Crystal & Symmetry & System & Functional & Remark & Result \\
\hline
orthorhombic CrVO$_{4}$ & Cmcm, orthorhombic & (1 1 2)-oriented surface & HSE06, as a correction to r²SCAN+rVV10 & about 0.9 eV less on a face of like energy & IP (HSE06) 8.31 eV; E$_{vac}$ − E$_{CBM}$ (HSE06, most stable face) 4.61 eV \\
K$_{3}$BiTe$_{3}$ & P2$_{1}$3, cubic & (1 1 1)-oriented surface & HSE06, as a correction to r²SCAN+rVV10 & - & IP (HSE06) 4.20 eV; depth of the HSE06 conduction band minimum below the vacuum level 2.06 eV \\
Lu$_{2}$Te$_{4}$O$_{11}$ & C2/c, monoclinic & (1 0 1)-oriented surface, against: InP & HSE06, as a correction to r²SCAN & - & IP (HSE06) 6.40 eV; depth of the HSE06 conduction band minimum below the vacuum level 1.69 eV \\
Mn$_{2}$Ge$_{3}$O$_{8}$ & C2/m, monoclinic & (1 0 0)-oriented surface & HSE06, as a correction to r²SCAN+U+rVV10 & - & IP (HSE06) 4.93 eV; E$_{vac}$ − E$_{CBM}$ (HSE06, most stable face) 1.58 eV \\
Sm$_{3}$SbO$_{3}$ & C2/m, monoclinic & (1 0 0)-oriented surface & HSE06, as a correction to r²SCAN+rVV10 & 4f levels left out & IP (HSE06) 2.88 eV; depth of the HSE06 conduction band minimum below the vacuum level 1.80 eV \\
ZnZrNb$_{2}$O$_{8}$ & P2, monoclinic & (1 0 1)-oriented surface & HSE06, as a correction to r²SCAN+rVV10 & a learned potential puts a cut that couldn't be used 0.21 J/m² lower & IP (HSE06) 8.49 eV; E$_{vac}$ − E$_{CBM}$ (HSE06, most stable face) 3.64 eV \\
Ba$_{4}$Nb$_{6}$O$_{19}$ & I23, cubic & (2 1 1)-oriented surface & HSE06, as a correction to r²SCAN+rVV10 & from the mean of two faces 1.6 eV apart; the crystal distorts in a learned potential & IP (HSE06) 7.01 eV; depth of the HSE06 conduction band minimum below the vacuum level 4.47 eV \\
NaYHgS3 & Cmcm & (130) surface & HSE06, as a correction to r²SCAN+rVV10 & the crystal distorts in a learned potential & IP (HSE06) 5.59 eV; depth of the HSE06 conduction band minimum below the vacuum level 3.11 eV \\
NaTl(SO4)2 & C2/m & (001) surface & HSE06, as a correction to r²SCAN+rVV10 & about 2.0 eV more on a face of like energy & IP (HSE06) 7.17 eV; depth of the HSE06 conduction band minimum below the vacuum level 3.38 eV \\
Cu2AlBSe4 & I-4 & (102) surface, against: water & HSE06, as a correction to r²SCAN+rVV10 & - & IP (HSE06) 5.85 eV; depth of the HSE06 conduction band minimum below the vacuum level 3.22 eV \\
HgBeSe$_{2}$ & I$\bar{4}$2d, tetragonal & (1 1 0)-oriented surface & HSE06, as a correction to r²SCAN+rVV10 & - & IP (HSE06) 6.05 eV; E$_{vac}$ − E$_{CBM}$ (HSE06, most stable face) 4.15 eV \\
LaWN3 & R3c & (11-20) surface & HSE06, as a correction to r²SCAN+rVV10 & about 0.9 eV less on a face of like energy & IP (HSE06) 5.85 eV; E$_{vac}$ − E$_{CBM}$ (HSE06, most stable face) 3.93 eV \\
Cu2ZnSiSeS3 & Cm & (001) surface & HSE06, as a correction to r²SCAN+rVV10 & - & IP (HSE06) 5.27 eV; depth of the HSE06 conduction band minimum below the vacuum level 2.95 eV \\
Cu$_{2}$ZnSiTe$_{2}$S$_{2}$ & P1, triclinic & (1 0 2)-oriented surface & HSE06, as a correction to r²SCAN+rVV10 & - & IP (HSE06) 5.73 eV; depth of the HSE06 conduction band minimum below the vacuum level 3.48 eV \\
HgCd2S3 & Cc & (101) surface & HSE06, as a correction to r²SCAN+rVV10 & - & IP (HSE06) 6.36 eV; depth of the HSE06 conduction band minimum below the vacuum level 4.79 eV \\
Ba3ZnTiWO9 & P3m1 & (11-20) surface, against: InP & HSE06, as a correction to r²SCAN & about 1.4 eV less on a face of like energy & IP (HSE06) 7.01 eV; depth of the HSE06 conduction band minimum below the vacuum level 2.62 eV \\